{"compound": "Zn3CdBi2P2N8", "space_group": "#1", "method": "HSE06", "calculated E_g^dir [eV]": 2.567}